An O atom (neighbours Ga at 1.83 Å (which has 4 O), Zn at 1.94 Å (4 O), Zn at 2.01 Å (5 O); 1.5 Å from the defect) at an O vacancy (charge +2; the missing O was bonded to 4 Zn; nearest metals Zn at 1.8 Å, Zn at 2.1 Å, Zn at 2.4 Å, Zn at 2.5 Å and Ga at 3.0 Å) in amorphous Ga-Zn oxide (Ga:Zn = 1:1) was studied in r²SCAN with half a core hole (remark: such values missed their lab check; a learned potential made the glass), where its O K-edge absorption onset shift relative to the same atom without the defect equals 0.00 eV and its O K-edge absorption centroid shift relative to the same atom without the defect equals 0.26 eV.

An O atom (neighbours Zn at 1.94 Å (which has 4 O), Zn at 2.03 Å (4 O), Zn at 2.11 Å (4 O), In at 2.13 Å (6 O); 3.46 Å from the defect) at an O vacancy (charge +2; the missing O was bonded to 2 In and 2 Zn; nearest metals Zn at 2.1 Å, In at 2.2 Å, In at 2.3 Å, Zn at 2.5 Å and Ga at 2.7 Å) in InGaZnO₄ (amorphous, quench rate = 3 K/ps) was studied in r²SCAN with a full core hole (remark: such values missed their lab check; a learned potential made the glass; includes a lasting rearrangement of the glass), where its O K-edge absorption onset shift relative to the same atom without the defect equals 0.35 eV and its O K-edge absorption centroid shift relative to the same atom without the defect equals -0.14 eV.

Within r²SCAN with half a core hole, an O atom (neighbours Ga at 1.91 Å (which has 4 O), Zn at 1.96 Å (4 O), Zn at 2.11 Å (4 O), In at 2.20 Å (5 O); 2.18 Å from the defect) at an O vacancy (charge +2; the missing O was bonded to 3 Ga and 1 Zn; nearest metals Ga at 2.1 Å, Ga at 2.3 Å, Ga at 2.3 Å, Zn at 2.4 Å and Ga at 3.0 Å) in amorphous indium gallium zinc oxide with an atomic ratio of In:Ga:Zn = 1:3:2 (remark: such values missed their lab check; a learned potential made the glass) is found to have an O K-edge absorption onset shift relative to the same atom without the defect of 0.08 eV and an O K-edge absorption centroid shift relative to the same atom without the defect of -0.26 eV.